DFT results

Calculations on Au substituting for Ag in Pd3AgZn (space group C2/m) (1 in 6) with HSE (remark: doubtful: the cells may differ in a second way, such as a distortion that only some of them made, so their differences needn't come from the stated change) yield an electronic density of states near the Fermi level (within about 0.4 eV) of 0.232 states/eV per atom. Calculations on a neutral La vacancy (V_{La}) in cubic LaScAl₂ (space group Fm3̄m) (32-atom simulation cell) with SCAN+rVV10 yield an electronic density of states near the Fermi level (within about 0.4 eV) of 0.608 states/eV per atom. With HSE, we obtain for triclinic V₂Ni₁₃ (space group P1̄) an electronic density of states near the Fermi level (within about 0.4 eV) of 0.727 states/eV per atom. With r²SCAN+rVV10, we obtain for a Ru atom occupying a Rh lattice site (Ru_{Rh}) (site 2 of 2) in tetragonal Rh₄CuAl₅ (space group P4/mmm) (1 out of 16) an electronic density of states near the Fermi level (within about 0.4 eV) of 0.217 states/eV per atom. With TM, we obtain for hexagonal AgIn (space group P6/mmm) an electronic density of states near the Fermi level (within about 0.4 eV) of 0.367 states/eV per atom. Calculations on CoMg3In (space group P4/mmm) with HSE yield an electronic density of states near the Fermi level (within about 0.4 eV) of 0.370 states/eV per atom and a highest Gamma-point phonon wavenumber of the calculated cell of 386.4 1/cm. Calculations on a Ga atom occupying an Al lattice site (Ga_{Al}) in trigonal MnIr₃Al₂ (space group P3̄m1) (1 out of 12) with r²SCAN+rVV10 yield an electronic density of states near the Fermi level (within about 0.4 eV) of 0.307 states/eV per atom, a spin polarisation of the electronic states near the Fermi level of 59.51 %, a net spin magnetization integrated over the cell of 25.11 Bohr magnetons and a maximum site-projected spin moment of 3.787 Bohr magnetons. Calculations on a neutral Ga vacancy (3-fold site) in LaPdGa5 (space group P4/mmm) (28-atom cell) with HSE yield an electronic density of states near the Fermi level (within about 0.4 eV) of 0.321 states/eV per atom. Calculations on a Bi atom occupying a Mo lattice site (Bi_{Mo}) in rhombohedral Ti₄MoC₄N (space group R3̄m) (1 out of 4) with r²SCAN yield an electronic density of states near the Fermi level (within about 0.4 eV) of 0.329 states/eV per atom. Calculations on a neutral Ga vacancy (V_{Ga}) (site 2 of 2) in trigonal Sc₉Ga₃O₂ (space group P3̄m1) (28-atom simulation cell) with GGA-PBEsol yield an electronic density of states near the Fermi level (within about 0.4 eV) of 0.931 states/eV per atom. With r²SCAN+SOC, we obtain for an In atom occupying a Cu lattice site (In_{Cu}) (site 3 of 3) in eta2-AlCu (1 out of 15) an electronic density of states near the Fermi level (within about 0.4 eV) of 0.219 states/eV per atom. With GGA-PBEsol, we obtain for a Sc atom occupying a Zr lattice site (Sc_{Zr}) (site 2 of 2) in trigonal Hf₂Zr₃CrN₆ (space group P3̄m1) (1 out of 9) an electronic density of states near the Fermi level (within about 0.4 eV) of 0.273 states/eV per atom, a spin polarisation of the electronic states near the Fermi level of -18.23 % and a maximum site-projected spin moment of 1.815 Bohr magnetons. With r²SCAN, we obtain for a neutral H interstitial in IrCoGa2 (space group Fm-3m) (32-atom cell) an electronic density of states near the Fermi level (within about 0.4 eV) of 0.353 states/eV per atom, a spin polarisation of the electronic states near the Fermi level of 14.83 % and a maximum site-projected spin moment of 1.153 Bohr magnetons. Calculations on a neutral Ge vacancy (V_{Ge}) (site 1 of 4) in monoclinic Sn₅Ge₇ (space group P2) (24-atom simulation cell) with vdW-DF-C09 yield an electronic density of states near the Fermi level (within about 0.4 eV) of 0.272 states/eV per atom. With r²SCAN, we obtain for a neutral native Sn interstitial (Snᵢ) in tetragonal CaIrSn₃ (space group I4mm) (25-atom simulation cell) an electronic density of states near the Fermi level (within about 0.4 eV) of 0.343 states/eV per atom. With HSE, we obtain for a Ti atom occupying a Ta lattice site (Ti_{Ta}) in monoclinic TaAu₄ (space group C2/m) (1 out of 6) an electronic density of states near the Fermi level (within about 0.4 eV) of 0.511 states/eV per atom.